## CuLaSe$_2$ in P2$_1$/c, P$_\text{Se}$ (3-fold site), 1/16 substitution
r2SCANh results
remark: doubtful: the moment doesn't fit the electron count, so bands are partly filled on this k-mesh
calculated widest gap near the Fermi level: 1.214 eV
calculated gap between filled and empty levels: 0.000 eV
net spin moment of the cell: 0.750 μB
largest spin moment on one atom: 0.172 μB

## Zn$_4$HgCdS$_6$ in P3m1, neutral V$_\text{S}$ (site 1 of 6), 36-atom host supercell
PBEsol results
calculated widest gap near the Fermi level: 1.478 eV
calculated gap between filled and empty levels: 1.478 eV

## alpha-cristobalite germania, neutral V$_\text{Ge}$, 24-atom host supercell
PBE0@PBE results
calculated widest gap near the Fermi level: 3.596 eV
calculated gap between filled and empty levels: 3.596 eV
net spin moment of the cell: 4 μB
largest spin moment on one atom: 0.599 μB
expt.: undoped GeO2 (rutile, P42/mnm): band gap = 4.68 eV

## CdMg$_2$S$_2$Se in Cmc2$_1$, Sb$_\text{Mg}$, 1/12 substitution
PBEsol results
remark: doubtful
calculated widest gap near the Fermi level: 1.030 eV

## SnHfS$_4$, P$_\text{S}$ (next to 1 Hf and 2 Sn) in a sheet, dopant: P, 6.25%
TASK results
calculated widest gap near the Fermi level: 1.008 eV
calculated gap between filled and empty levels: 1.008 eV

## ordered W$_{0.25}$Mo$_{0.75}$Se$_{1.75}$Te$_{0.25}$ in Pm, neutral W$_\text{Mo}$ (next to 6 Se), 24-atom host supercell
GW (G0W0 from r2SCAN) results
calculated widest gap near the Fermi level: 1.283 eV
calculated gap between filled and empty levels: 1.283 eV

## KTaO3 in C2/c
HSE06 results
calculated widest gap near the Fermi level: 4.964 eV
calculated gap between filled and empty levels: 4.964 eV
expt.: KTaO3 (Pm-3m): band gap = 3.4 eV

## LiMgBN2 in I-4m2, neutral Mg interstitial, 45-atom cell
HSEsol results
calculated widest gap near the Fermi level: 2.532 eV
calculated gap between filled and empty levels: 1.113 eV

## double perovskite NiMnBi$_2$O$_6$ in P2$_1$/c, Sn$_\text{Bi}$, 1/8 substitution
r2SCAN results
remark: doubtful
calculated widest gap near the Fermi level: 0.679 eV

## AlVO4 in F-43m, Cd substituting for Al, 1 in 8
PBEsol results
calculated widest gap near the Fermi level: 3.426 eV
calculated gap between filled and empty levels: 0.000 eV

## Na$_4$Ag$_2$SbBi in Amm2, neutral Bi$_\text{Na}$ (site 2 of 2), 32-atom host supercell
HSE06 results
calculated widest gap near the Fermi level: 0.548 eV
calculated gap between filled and empty levels: 0.548 eV

## ordered Ge$_{0.875}$Si$_{0.125}$ in P2$_1$/m, P$_\text{Si}$, 1/6 substitution
HSE06 results
calculated widest gap near the Fermi level: 0.341 eV
calculated gap between filled and empty levels: 0.000 eV

## NaK$_2$I$_3$ in Immm
TM results
calculated widest gap near the Fermi level: 3.844 eV
calculated gap between filled and empty levels: 3.844 eV

## ZnCd$_2$Te$_3$ in Pm, As$_\text{Te}$ (site 5 of 6), 1/12 substitution
TASK results
calculated widest gap near the Fermi level: 1.947 eV
calculated gap between filled and empty levels: 0.000 eV

## Al$_2$GaSc$_3$N$_6$ in Pm, neutral V$_\text{Sc}$ (site 1 of 3), 24-atom host supercell
DD-r2SCANH results
remark: doubtful: the moment doesn't fit the electron count, so bands are partly filled on this k-mesh
calculated widest gap near the Fermi level: 1.576 eV
calculated gap between filled and empty levels: 0.000 eV
net spin moment of the cell: 2.75 μB
largest spin moment on one atom: 0.654 μB

## Be$_2$SrK$_2$F$_8$ in R-3m
r2SCAN+D3(BJ) results
calculated widest gap near the Fermi level: 8.459 eV
calculated gap between filled and empty levels: 8.459 eV